Crystal & Symmetry & Case & Method & Remark & Magnetic moment [μB/atom] \\
\hline
tetragonal B4 Cr1 Fe1 Nb4 & P4/m & - & SCAN+rVV10 & - & 0.18 \\
rhombohedral Al1 Mn2 S8 V3 & R$\bar{3}$m & on the lattice of Mn2Cr3AlS8 & LDA & - & 0.28 \\
cubic Ba2 Fe2 O7 & Fd$\bar{3}$m & - & r²SCAN & doubtful: the cells may be in different spin or electronic states, so their differences needn't come from the stated change & 0.60 \\
hexagonal Co3 Pd1 & P6$_{3}$/mmc & spins ferromagnetic & v2-sregTM & - & 1.44 \\
Ni2CoCuIn2 & P3m1 & - & r²SCAN & - & 0.28 \\
trigonal Fe1 I1 K1 O6 & P312 & at 5 GPa & vdW-DF-C09 & - & 0.22 \\
rhombohedral F6 Ni1 Sb1 & R$\bar{3}$ & at 1.5 GPa & BLYP+SOC & - & 0.15 \\
Fe3Pt2PdNi6 & Pmm2 & at 7.5 GPa & r²SCAN-L & - & 1.17 \\